First-principles data

| compound | space group | functional | result |
|---|---|---|---|
| Sn₂Ir₂Ba₂N | C2/m | r2SCAN meta-GGA | 46 component of the elastic stiffness tensor in Voigt notation 4.4 GPa |
| SnPdEr | Pnma | r2SCAN meta-GGA | 11 component of the elastic stiffness tensor in Voigt notation 153 GPa; 12 component of the elastic stiffness tensor in Voigt notation 54.8 GPa; 13 component of the elastic stiffness tensor in Voigt notation 62.1 GPa; 22 component of the elastic stiffness tensor in Voigt notation 169 GPa; 23 component of the elastic stiffness tensor in Voigt notation 114 GPa; 33 component of the elastic stiffness tensor in Voigt notation 173 GPa |
| TiZrSb | I4/mmm | r2SCAN meta-GGA | 11 component of the elastic stiffness tensor in Voigt notation 162 GPa; 12 component of the elastic stiffness tensor in Voigt notation 96.2 GPa; 13 component of the elastic stiffness tensor in Voigt notation 88.6 GPa; 33 component of the elastic stiffness tensor in Voigt notation 209 GPa; 44 component of the elastic stiffness tensor in Voigt notation 40.1 GPa; 66 component of the elastic stiffness tensor in Voigt notation 117 GPa |
| Er₅Sb₃ | P6₃/mcm | r²SCAN+rVV10 | 11 component of the elastic stiffness tensor in Voigt notation 146 GPa; 12 component of the elastic stiffness tensor in Voigt notation 66.2 GPa; 13 component of the elastic stiffness tensor in Voigt notation 35.3 GPa; 33 component of the elastic stiffness tensor in Voigt notation 136 GPa; 44 component of the elastic stiffness tensor in Voigt notation 41.0 GPa |
| ordered Sr₀.₅Ca₀.₅Pd | P4/mmm | r2SCAN meta-GGA | 11 component of the elastic stiffness tensor in Voigt notation 74.2 GPa; 12 component of the elastic stiffness tensor in Voigt notation 40.6 GPa; 13 component of the elastic stiffness tensor in Voigt notation 40.9 GPa; 33 component of the elastic stiffness tensor in Voigt notation 84.6 GPa; 44 component of the elastic stiffness tensor in Voigt notation 20.2 GPa; 66 component of the elastic stiffness tensor in Voigt notation 23.9 GPa |
| GaZnY₂ | Fm-3m | r2SCAN meta-GGA | 11 component of the elastic stiffness tensor in Voigt notation 108 GPa; 12 component of the elastic stiffness tensor in Voigt notation 50.4 GPa; 44 component of the elastic stiffness tensor in Voigt notation 59.7 GPa |
| Pd₂Mn | C2/m | r2SCAN meta-GGA | 44 component of the elastic stiffness tensor in Voigt notation 77.5 GPa; 55 component of the elastic stiffness tensor in Voigt notation 49.4 GPa; 66 component of the elastic stiffness tensor in Voigt notation 88.6 GPa; 15 component of the elastic stiffness tensor in Voigt notation 24.3 GPa; 25 component of the elastic stiffness tensor in Voigt notation -10.6 GPa; 35 component of the elastic stiffness tensor in Voigt notation -25.9 GPa |
| Bi₅InLa₈ | I-4 | r²SCAN+rVV10 | 11 component of the elastic stiffness tensor in Voigt notation 96.1 GPa; 12 component of the elastic stiffness tensor in Voigt notation 30.6 GPa; 13 component of the elastic stiffness tensor in Voigt notation 28.3 GPa; 33 component of the elastic stiffness tensor in Voigt notation 96.5 GPa; 44 component of the elastic stiffness tensor in Voigt notation 21.1 GPa; 66 component of the elastic stiffness tensor in Voigt notation 21.7 GPa |
| BaFe2S3 | Pm | r2SCAN meta-GGA | 46 component of the elastic stiffness tensor in Voigt notation 0.9 GPa |
| OsLa₆I₁₀ | P-1 | r²SCAN+rVV10 | 24 component of the elastic stiffness tensor in Voigt notation 1.3 GPa; 25 component of the elastic stiffness tensor in Voigt notation -0.3 GPa; 26 component of the elastic stiffness tensor in Voigt notation -5.4 GPa; 34 component of the elastic stiffness tensor in Voigt notation -6.3 GPa; 35 component of the elastic stiffness tensor in Voigt notation -4.3 GPa; 36 component of the elastic stiffness tensor in Voigt notation 2.2 GPa |
| MoTaB₃ | Cmcm | r2SCAN meta-GGA | 11 component of the elastic stiffness tensor in Voigt notation 522 GPa; 12 component of the elastic stiffness tensor in Voigt notation 214 GPa; 13 component of the elastic stiffness tensor in Voigt notation 197 GPa; 22 component of the elastic stiffness tensor in Voigt notation 577 GPa; 23 component of the elastic stiffness tensor in Voigt notation 155 GPa; 33 component of the elastic stiffness tensor in Voigt notation 625 GPa |
| GaCoTb | Pnma | r2SCAN meta-GGA | 44 component of the elastic stiffness tensor in Voigt notation 64.4 GPa; 55 component of the elastic stiffness tensor in Voigt notation 38.5 GPa; 66 component of the elastic stiffness tensor in Voigt notation 26.3 GPa |
| Al₂GaAg₃ | Pmmn | r2SCAN meta-GGA | 11 component of the elastic stiffness tensor in Voigt notation 139 GPa; 12 component of the elastic stiffness tensor in Voigt notation 75.3 GPa; 13 component of the elastic stiffness tensor in Voigt notation 71.6 GPa; 22 component of the elastic stiffness tensor in Voigt notation 153 GPa; 23 component of the elastic stiffness tensor in Voigt notation 60.2 GPa; 33 component of the elastic stiffness tensor in Voigt notation 167 GPa |
| Zr2RhAu | Amm2 | r2SCAN meta-GGA | 11 component of the elastic stiffness tensor in Voigt notation 233 GPa; 12 component of the elastic stiffness tensor in Voigt notation 153 GPa; 13 component of the elastic stiffness tensor in Voigt notation 132 GPa; 22 component of the elastic stiffness tensor in Voigt notation 176 GPa; 23 component of the elastic stiffness tensor in Voigt notation 106 GPa; 33 component of the elastic stiffness tensor in Voigt notation 249 GPa |
| C₆H₁₈FeHgN₄Sb₂Se₅ | P-1 | r²SCAN+rVV10 | 44 component of the elastic stiffness tensor in Voigt notation 7.5 GPa; 55 component of the elastic stiffness tensor in Voigt notation 8.0 GPa; 66 component of the elastic stiffness tensor in Voigt notation 8.0 GPa; 14 component of the elastic stiffness tensor in Voigt notation 0.1 GPa; 15 component of the elastic stiffness tensor in Voigt notation -2.0 GPa; 16 component of the elastic stiffness tensor in Voigt notation -1.4 GPa |
| AuAsOS | P2₁ | r2SCAN meta-GGA | 44 component of the elastic stiffness tensor in Voigt notation 4.8 GPa; 55 component of the elastic stiffness tensor in Voigt notation 7.9 GPa; 66 component of the elastic stiffness tensor in Voigt notation 8.5 GPa; 15 component of the elastic stiffness tensor in Voigt notation 2.7 GPa; 25 component of the elastic stiffness tensor in Voigt notation 3.8 GPa; 35 component of the elastic stiffness tensor in Voigt notation 9.9 GPa |
| La4Si7 | C2221 | r2SCAN meta-GGA | 11 component of the elastic stiffness tensor in Voigt notation 149 GPa; 12 component of the elastic stiffness tensor in Voigt notation 50.7 GPa; 13 component of the elastic stiffness tensor in Voigt notation 27.0 GPa; 22 component of the elastic stiffness tensor in Voigt notation 128 GPa; 23 component of the elastic stiffness tensor in Voigt notation 54.8 GPa; 33 component of the elastic stiffness tensor in Voigt notation 150 GPa |
| Sr2RhCu3Ga4 | P-4m2 | r2SCAN meta-GGA | 11 component of the elastic stiffness tensor in Voigt notation 113 GPa; 12 component of the elastic stiffness tensor in Voigt notation 42.3 GPa; 13 component of the elastic stiffness tensor in Voigt notation 64.2 GPa; 33 component of the elastic stiffness tensor in Voigt notation 100 GPa; 44 component of the elastic stiffness tensor in Voigt notation 43.9 GPa; 66 component of the elastic stiffness tensor in Voigt notation 19.4 GPa |
| TlCdNd | P6₃/mmc | r2SCAN meta-GGA | 11 component of the elastic stiffness tensor in Voigt notation 123 GPa; 12 component of the elastic stiffness tensor in Voigt notation 41.8 GPa; 13 component of the elastic stiffness tensor in Voigt notation 39.7 GPa; 33 component of the elastic stiffness tensor in Voigt notation 67.6 GPa; 44 component of the elastic stiffness tensor in Voigt notation 39.2 GPa |
| Pt₂Ca₂P | C2/c | r2SCAN meta-GGA | 11 component of the elastic stiffness tensor in Voigt notation 168 GPa; 12 component of the elastic stiffness tensor in Voigt notation 77.4 GPa; 13 component of the elastic stiffness tensor in Voigt notation 61.1 GPa; 22 component of the elastic stiffness tensor in Voigt notation 117 GPa; 23 component of the elastic stiffness tensor in Voigt notation 69.0 GPa; 33 component of the elastic stiffness tensor in Voigt notation 103 GPa |
| Sr4Pt3P | Pmm2 | r2SCAN meta-GGA | 11 component of the elastic stiffness tensor in Voigt notation 114 GPa; 12 component of the elastic stiffness tensor in Voigt notation 26.0 GPa; 13 component of the elastic stiffness tensor in Voigt notation 35.8 GPa; 22 component of the elastic stiffness tensor in Voigt notation 81.5 GPa; 23 component of the elastic stiffness tensor in Voigt notation 35.1 GPa; 33 component of the elastic stiffness tensor in Voigt notation 73.9 GPa |
| In₂MnBiS₆ | P-1 | r2SCAN meta-GGA | 45 component of the elastic stiffness tensor in Voigt notation 1.6 GPa; 46 component of the elastic stiffness tensor in Voigt notation 2.4 GPa; 56 component of the elastic stiffness tensor in Voigt notation -1.4 GPa |
| ordered Ta₀.₂Nb₀.₈Rh | P4/mmm | r2SCAN meta-GGA | 11 component of the elastic stiffness tensor in Voigt notation 387 GPa; 12 component of the elastic stiffness tensor in Voigt notation 138 GPa; 13 component of the elastic stiffness tensor in Voigt notation 180 GPa; 33 component of the elastic stiffness tensor in Voigt notation 398 GPa; 44 component of the elastic stiffness tensor in Voigt notation 109 GPa; 66 component of the elastic stiffness tensor in Voigt notation 29.0 GPa |
| Ga₂FeSe₃S | P1 | r2SCAN meta-GGA | 44 component of the elastic stiffness tensor in Voigt notation 35.6 GPa; 55 component of the elastic stiffness tensor in Voigt notation 35.0 GPa; 66 component of the elastic stiffness tensor in Voigt notation 34.6 GPa; 14 component of the elastic stiffness tensor in Voigt notation 0.8 GPa; 15 component of the elastic stiffness tensor in Voigt notation 3.1 GPa; 16 component of the elastic stiffness tensor in Voigt notation -2.0 GPa |